Calculated properties

| Formula | Case | Theory | Remark | Result |
|---|---|---|---|---|
| polar orthorhombic HfO₂ (space group 29) with cation-site Gd at 6.25% and compensating O vacancies on 1.56% of the O sublattice | (111)-oriented film at +2% biaxial strain, single Hf₃₀Gd₂O₆₃ special quasirandom structure, lowest unconstrained polarization-switching path found for 32 formula units | r2SCAN | not checked against measurements | energy barrier for polarization reversal 34.7 meV per formula unit |
| polar o-Hf₀.₅Zr₀.₅O₂ co-doped on the cation sublattice with Ge (6.25%) and Ti (6.25%) | fully relaxed, one Hf₁₄Zr₁₄Ge₂Ti₂O₆₄ SQS, uniform shift-across (SA) switching path through Pbcm, O passing through the cation planes | LDA | not checked against measurements | energy barrier for polarization reversal 133.7 meV per formula unit; reaction energy of polarization switching, E_final − E_initial, without dopant rearrangement 1.6 meV per formula unit; switched charge density along c divided by two (P_s) 77.6 μC/cm² |